DFT results

Q: What does transition-state theory on ωB97M-V//r2SCAN+rVV10 give for the reaction O-H* + Mn(iPr-amd)2 → O-Mn(iPr-amd)* + HiPr-amd (Mn(iPr-amd)2 = bis(N,N'-diisopropylacetamidinato)manganese) at a full inhibitor layer of (dimethylamino)trimethylsilane (bound by SiMe3(NMe2) + H* → SiC3H9* + C2H7N; 0.7 per nm²) on methylated amorphous SiO2 (a model of SiOCH), with 2.8 Si-CH3 and 1.4 OH per nm² (1.45 nm² cell, gas at 10 Pa) (remark: not checked against measurements; from a constrained structure, not a true saddle; one patch of a glass that a learned potential made; the slab may have a lower form; with estimated vibrations)?
A: The Arrhenius parameter Ea for the rate constant from the adsorbed state at 250 °C is 0.25 eV, the decadic logarithm of the rate coefficient in s⁻¹ for reaction out of the adsorbed state at 250 °C is 6.9, the log10 kr (reverse reaction, kr in s⁻¹) at 250 °C is 2.3 and the log₁₀ of the forward reaction rate per surface site (s⁻¹) at 250 °C, back reaction ignored is 0.9.

Task: estimate the transition-state theory on rev-vdW-DF2//r2SCAN+rVV10 result for the reaction O-H* + HfCl4 → O-HfCl3* + HCl at a full inhibitor layer of aniline (bound by aniline + OH* → C6H6N* + H2O; 3.3 per nm²), less one molecule per cell, on hydroxyl-covered hexagonal La2O3(0001) (OH coverage 10.0 nm⁻²) (1.20 nm² cell, gas at 10 Pa) (remark: not checked against measurements; from a constrained structure, not a true saddle; the slab has a lower form; the surface has many forms, and lower ones may exist; the true top may be higher; with estimated vibrations).
Answer: Arrhenius parameter Ea for the rate constant from the adsorbed state at 250 °C 0.60 eV, decadic logarithm of the rate coefficient in s⁻¹ for reaction out of the adsorbed state at 250 °C 9.2 and log10 γ (γ = reaction probability per collision) at 250 °C 0.0

Task: estimate the transition-state theory on rev-vdW-DF2//r2SCAN+rVV10 result for the reaction [C7H8N]* + MoCl5 → Cl* + [C7H8N]MoCl4* at a full inhibitor layer of p-toluidine (bound by toluidine → C7H8N* + ½ H2; 5.6 per nm²), less one molecule per cell, on clean TiN (100) facet (1.78 nm² cell, gas at 10 Pa) (remark: not checked against measurements; each molecule is taken to wait as the bound ion; from a constrained structure, not a true saddle; the adsorbed precursor is ionized, so this holds only at about one per cell; the top may be a constrained point on the way into the layer; the top of the way in, as none of the reaction's own was located; with estimated vibrations).
Answer: Arrhenius parameter Ea for the rate constant from the adsorbed state at 400 °C 2.22 eV, decadic logarithm of the rate coefficient in s⁻¹ for reaction out of the adsorbed state at 400 °C -5.4 and log₁₀ of the forward reaction rate per surface site (s⁻¹) at 400 °C, back reaction ignored -11.1

Task: estimate the transition-state theory on ωB97M-V//r2SCAN+rVV10 result for the reaction HfCl4 → HfCl3* + Cl* at a full inhibitor layer of butyl(dimethylamino)dimethylsilane (bound by SiMe2(nBu)(NMe2) + H* → SiC6H15* + C2H7N; 2.5 per nm²) on amorphous HfO2 surface with an OH density of 6.7 nm⁻² (1.19 nm² cell, gas at 10 Pa) (remark: not checked against measurements; from a constrained structure, not a true saddle; one patch of a glass that a learned potential made; the top may be a constrained point on the way into the layer; the top of the way in, as none of the reaction's own was located; with estimated vibrations).
Answer: Arrhenius parameter Ea for the rate constant from the adsorbed state at 250 °C 1.16 eV, decadic logarithm of the rate coefficient in s⁻¹ for reaction out of the adsorbed state at 250 °C -0.3 and log10 γ (γ = reaction probability per collision) at 250 °C -12.5

Q: What does transition-state theory on rev-vdW-DF2//r2SCAN+rVV10 give for the reaction O-H* + HfCl4 → O-HfCl3* + HCl at a full inhibitor layer of 3-hexyne (bound by hexyne + H* → C6H11*; 2.8 per nm²), less one molecule per cell, on wurtzite CoO(0001) with 5.7 bridging OH per nm² (a model of cobalt's native oxide) (1.40 nm² cell, gas at 10 Pa) (remark: not checked against measurements; from a constrained structure, not a true saddle; the products lie above the transition state; this method nearly closes the oxide's gap; with estimated vibrations)?
A: The Arrhenius parameter Ea for the rate constant from the adsorbed state at 250 °C is 0.96 eV, the decadic logarithm of the rate coefficient in s⁻¹ for reaction out of the adsorbed state at 250 °C is 3.8 and the log10 γ (γ = reaction probability per collision) at 250 °C is 0.0.

Task: estimate the transition-state theory on r2SCAN+rVV10 result for the reaction [C5H14NSi]* + HfCl4 → Cl* + [C5H14NSi]HfCl3* at a full inhibitor layer of (dimethylamino)trimethylsilane (bound by SiMe3(NMe2) → SiC5H14N* + ½ H2; 1.9 per nm²) on clean c-TaN(100), distorted (1.54 nm² cell, gas at 10 Pa) (remark: not checked against measurements; an upper limit; from a constrained structure, not a true saddle; its electronic state is in doubt; other bonds change too; the ideal slab's distortion is peculiar to this cell; the true top may be higher; with estimated vibrations).
Answer: Arrhenius parameter Ea for the rate constant from the adsorbed state at 250 °C 4.40 eV, log10 A (s⁻¹), reaction from the adsorbed state, 250 °C 13.1, decadic logarithm of the rate coefficient in s⁻¹ for reaction out of the adsorbed state at 250 °C -29.3 and log10 γ (γ = reaction probability per collision) at 250 °C -21.6

Task: estimate the transition-state theory on optB88-vdW//r2SCAN+rVV10 result for the reaction MoCl5 → MoCl4* + Cl* at a full inhibitor layer of acetic acid (bound by AcOH + OH* → C2H3O2* + H2O; 3.4 per nm²) on amorphous WO3 with 4.1 OH/nm² (model of the native oxide on W) (1.46 nm² cell, gas at 10 Pa) (remark: not checked against measurements; one patch of a glass that a learned potential made; with estimated vibrations).
Answer: Arrhenius parameter Ea for the rate constant from the adsorbed state at 400 °C 0.50 eV, decadic logarithm of the rate coefficient in s⁻¹ for reaction out of the adsorbed state at 400 °C 9.4, log10 kr (reverse reaction, kr in s⁻¹) at 400 °C 6.5 and log₁₀ of the forward reaction rate per surface site (s⁻¹) at 400 °C, back reaction ignored 3.4

Task: estimate the transition-state theory on r2SCAN+rVV10 result for the reaction Mo(CO)6 → Mo(CO)5* + CO* on (110) face of tungsten with a half monolayer of atomic oxygen adsorbed in threefold hollow positions (2×1 periodicity) (1.13 nm² cell, gas at 10 Pa) (remark: this method missed its lab check on sticking probabilities; a bond of the adsorbed molecule is much longer than in the gas).
Answer: Arrhenius parameter Ea for the rate constant from the adsorbed state at 250 °C 0.24 eV, log10 A (s⁻¹), reaction from the adsorbed state, 250 °C 12.3, decadic logarithm of the rate coefficient in s⁻¹ for reaction out of the adsorbed state at 250 °C 9.9 and log₁₀ of the forward reaction rate per surface site (s⁻¹) at 250 °C, back reaction ignored 4.1